Task: estimate the DFT (r2SCAN) result for Rh3Ga16 in Ccce.
Answer: formation energy -0.30 eV/atom

Task: estimate the r2SCAN+U+rVV10 result for Li2MoCl6 in R-3.
Answer: mean spins with what they induce (Mo) 2 μB

Q: What does r2SCAN+rVV10 give for C12H16Cl2O3S in P-1?
A: The hole mass (at 3° from a) is 6.8 m_e and the hole mass (at 17° from b) is 27 m_e.

Q: What does DFT (r2SCAN) give for hexagonal CuNiSr in P-6m2, #187?
A: The colour CIELAB (L*) is 76, the colour CIELAB (a*) is -1, the colour CIELAB (b*) is -3 and the colour CIELAB (C*) is 4.

Q: What does DFT (r2SCAN) give for orthorhombic GaPd₂Ba₂ in Fdd2, #43?
A: The colour CIELAB (L*) is 74, the colour CIELAB (a*) is 4, the colour CIELAB (b*) is 5 and the colour CIELAB (C*) is 7.

Q: What does r2SCAN+rVV10 shifted to the HSE06 gap give for tetragonal GdTeCl in P4/nmm, #129?
A: The refractive index at 589 nm (across c) is 3.34 and the refractive index at 589 nm (along c) is 3.09.

Q: What does DFT (r2SCAN) give for orthorhombic In₂ZnMg₂ in Amm2, #38?
A: The width of hyperbolic range is 0.00 eV and the mean interband ε2 from 800 to 2500 nm is 40.

Q: What does DFT (r2SCAN) give for tetragonal AlIr₂ZrCa in I-4m2, #119?
A: The field gradient Vzz (Ca) is 2.68 ×10²¹ V/m², the field gradient's asymmetry (Ca) is 0.00, the quadrupole coupling size (Ca) is 2.64 MHz, the highest NQR line (Ca) is 0.567 MHz, the field gradient Vzz (Zr) is 5.38 ×10²¹ V/m² and the field gradient's asymmetry (Zr) is 0.00.

Q: What does r2SCAN+U give for orthorhombic lithium chromate(V) in P2₁2₁2₁, #19?
A: The magnetic moment is 0.12 μB/atom.

Task: estimate the DFT (r2SCAN) result for tetragonal SnGa₃Ir₄Y₂ in P-4m2, #115.
Answer: unscreened plasma energy of free electrons 4.24 eV, least unscreened plasma energy over polarisations 3.43 eV, lowest plasmon 14.20 eV, plasmonic quality −ε1/ε2 at 633 nm 0.03, sunlight absorbed by an opaque piece 42 % and daylight through a 10 nm film 24 %

Q: What does DFT (r2SCAN) give for Cu2GeTeSe2 in Imm2?
A: The states at the Fermi level is 0.026 per eV per atom.

Q: What does r2SCAN+U give for monoclinic Mn₄O₇F in Cc, #9?
A: The volume is 9.5 Å³/atom.

Q: What does DFT (r2SCAN) give for triclinic RbSbBrF₃ in P-1, #2?
A: The electron mass (at 10° from a) is 0.63 m_e, the electron mass (at 15° from the normal to the ac plane) is 1.0 m_e and the electron mass (at 13° from the normal to the ab plane) is 2.0 m_e.

Q: What does r2SCAN+U give for monoclinic VMnLa₂O₆ in P2₁/c, #14?
A: The electrons per atom (filled shells, V 3d) is 2.9, the band centre from the valence band top (filled shells, V 3d) is -3.78 eV, the electrons per atom (filled shells, O 2p) is 4.9 and the band centre from the valence band top (filled shells, O 2p) is -3.91 eV.

Q: What does DFT (r2SCAN) give for orthorhombic InCo₂Y₆ in Immm, #71?
A: The electrons per atom (filled shells, Y 4d) is 2.0, the band centre from the Fermi level (filled shells, Y 4d) is -1.44 eV, the electrons per atom (filled shells, Co 3d) is 7.9, the band centre from the Fermi level (filled shells, Co 3d) is -1.93 eV, the electrons per atom (filled shells, In 5s) is 1.2 and the band centre from the Fermi level (filled shells, In 5s) is -5.69 eV.

Q: What does DFT (r2SCAN) give for rhombohedral U₃CeTl₂O₁₂ in R-3m, #166?
A: The mean Bader basin volume (Tl) is 38.0 Å³, the mean Bader basin volume (Ce) is 16.2 Å³, the mean Bader basin volume (U) is 14.4 Å³ and the mean Bader basin volume (O) is 17.1 Å³.

Q: What does r2SCAN+U give for monoclinic CrGaLiO₄ in C2/c, #15?
A: The electron effective mass is 3.10 m_e.

Q: What does r2SCAN+U shifted to the HSE06 gap give for rhombohedral VK₄F₆ in R-3c, #167?
A: The refractive index at 589 nm (across c) is 1.45 and the refractive index at 589 nm (along c) is 1.46.

Q: What does DFT (r2SCAN) give for tetragonal BiLa₃O₂ in I4/mmm, #139?
A: The mean interband ε2 from 800 to 2500 nm is 13.

Q: What does DFT (r2SCAN) give for Sr2Pd2Si in C2/c?
A: The electrons per atom (filled shells, Pd 4d) is 9.5, the band centre from the Fermi level (filled shells, Pd 4d) is -3.37 eV, the electrons per atom (filled shells, Si 3p) is 3.4 and the band centre from the Fermi level (filled shells, Si 3p) is -2.79 eV.

Task: estimate the DFT (r2SCAN) result for K4Pa3NpN8 in R-3m.
Answer: magnetisation 0.082 T

Q: What does DFT (r2SCAN) give for antiperovskite AgFe₃N?
A: The formation energy is 0.04 eV/atom.

Task: estimate the DFT (r2SCAN) result for rhombohedral Sn₄AgIr₂ in R-3m, #166.
Answer: width of hyperbolic range 0.00 eV and mean interband ε2 from 800 to 2500 nm 30

Task: estimate the DFT (r2SCAN) result for monoclinic TaAmSr₂O₆ in P2₁/c, #14.
Answer: formation energy -3.26 eV/atom